First-principles data

compound; symmetry; method; remark; result
indium oxide (In3O5); P3; DFT (r2SCAN); the magnetic order is undecided; "largest atomic moment 0.41 μB; magnetisation 0.04 T; size of the spin polarisation at Fermi level 95 %; lead of parallel spins over the best other order 0.0 meV per magnetic atom"
Mn3GeC; I4/mcm; DFT (r2SCAN); -; "largest atomic moment 3.00 μB; magnetisation 0.21 T; size of the spin polarisation at Fermi level 30 %; lead of parallel spins over the best other order -64 meV per magnetic atom"
Mn3GaAl5; P4/nmm; DFT (r2SCAN); -; "largest atomic moment 3.26 μB; magnetisation 0.00 T; size of the spin polarisation at Fermi level 0.00 %; lead of parallel spins over the best other order -37.4 meV per magnetic atom"
W2O5; Cmcm; r2SCAN+U; -; "largest atomic moment 0.31 μB; magnetisation 0.00 T; lead of parallel spins over the best other order -78 meV per magnetic atom"